compound & symmetry & case & method & remark & result \\
\hline
a-SiO₂ at a surface coverage of 4.1 OH/nm² & - & reaction O-H* + O-Nb(NtBu)(NEt2)2* → (O)2Nb(NtBu)(NEt2)* + HNEt2 (later ligand exchange; following O-H* + Nb(NtBu)(NEt2)3 → O-Nb(NtBu)(NEt2)2* + HNEt2; the grafted Nb is bonded to one O of the surface), 1.45 nm² supercell & RPBE//r²SCAN+rVV10 & not checked against measurements; may be largely strain; one patch of a glass that a learned potential made & reaction energy to the separated products -0.53 eV; reaction energy to the adsorbed products, before desorption -0.18 eV; desorption energy of the gaseous byproduct -0.34 eV \\
HfO2 & Pca21 & C on O's site next to Ta on Hf's site, charge +3, at a 3-fold site of O, C1 symmetry & RPBE at r²SCAN's lattice & - & interatomic distance d_C–O from the defect C, averaged over 2 adjacent O atoms 1.508 angstrom \\